First-principles data

polar orthorhombic (space group No. 29) HfO2 co-substituted with Al (6.25% of cation sites) and Sc (6.25% of cation sites) plus compensating O-site vacancies (3.12% of O sites), stress-free, one quasi-random Hf28Al2Sc2O62 cell, uniform polarization reversal through the tetragonal structure / PBEsol (remark: the same calculation in r2SCAN+rVV10 missed its lab check; the tetragonal structure is distorted; real films switch at far lower fields) / intrinsic coercive field from max. dE/dP along the path, forward switching: 11.5 MV/cm / intrinsic coercive field from the maximum slope of the switching path, backward: 31.8 MV/cm
hydroxylated monoclinic ZrO2(-111), with 4.5 bridging OH per nm², etch step HF(g) → F (on 1 Zr) + H (on 1 O) (HF splitting its H-F bond, starting over Zr and O), 1.33 nm² cell / r2SCAN+rVV10 (remark: not checked against measurements; other bonds change too) / energy of the same dissociation (from the separated reactants to its lowest product found, which may be bonded otherwise than in the equation): -1.48 eV
Hf0.5Zr0.5O2:Y,Sc (P21/c monoclinic), Y on 3.12% and Sc on 3.12% of cation sites, compensating vacancies on 1.56% of O sites, stress-free, one quasi-random Hf15Zr15YScO63 cell / LDA / mean static dielectric constant at fixed strain: 18.1 / smallest principal static relative permittivity, strain-clamped: 15.1 / intermediate principal static dielectric constant at constant strain: 18.8 / ε_max^S (static, largest principal value): 20.5
2×1 reconstruction of the Si0.5Ge0.5 (100) surface terminated with one chlorine per dimerized atom, reaction AsH3 → AsH2* + H*, 1.22 nm² cell / r2SCAN+rVV10 (remark: this method missed its lab check on barriers; one random arrangement of the alloy) / activation energy from the adsorbed state: 1.59 eV / TS energy relative to separated reactants: 1.44 eV
SiF3–OSi(OH)3 + H2O (aqueous Si–O cleavage assisted by H2SO4, SiO2 cluster model), 3 further explicit waters, etchant at 1 mol/L, its parts already together, associative path / ωB97M-V/SMD//B3LYP-D4 (remark: this method missed its lab check) / electronic energy of the post-reaction complex with respect to the separated reactants: -32.1 kJ mol⁻¹
the gas-phase dissociative ionization e⁻ + LaCl2(SH) → LaCl2⁺ + SH + 2 e⁻ / B2GP-PLYP-D3(BJ)//ωB97X-D3(BJ) (remark: not checked against measurements) / thermodynamic energy threshold E_thr at 0 K: 9.90 eV
the Σ3 (110)/(114)[1-10] asymmetric tilt grain boundary in rock-salt TiC / r2SCAN (remark: not checked against measurements; may depend on the cell's size) / work of separation of the interface: 4.67 J/m²
the gas-phase dissociative ionization e⁻ + Se(OH)(OMe) → Se(OH) + OCH3⁺ (rearranged) + 2 e⁻ / CCSD(T)//ωB97X-D3(BJ) (remark: not checked against measurements) / thermodynamic energy threshold E_thr at 0 K: 9.64 eV